1. surface formed when 13.5 Br atoms per nm² are added to clean Si(100) with p(2×2) dimer buckling, recoil ejection of SiBr3 from the surface, kick along the outward normal to the group SiBr3 as a whole, which has 1 Si-Si bond to the surface and whose Si lies 2.04 Å below the highest atom, 1.18 nm² cell at 0 K, one trajectory after a recoil of 2.562 eV: r2SCAN molecular dynamics polar emission angle of Si2Br5 on clearing the surface 12 °, lateral KE of the ejected Si2Br5 as it comes clear 0.01 eV, ro-vibrational KE of Si2Br5 upon detachment from the surface 0.37 eV, slab kinetic energy at the moment of Si2Br5 escape 0.19 eV, maximum atomic displacement in the slab as the Si2Br5 clears the surface 0.54 Å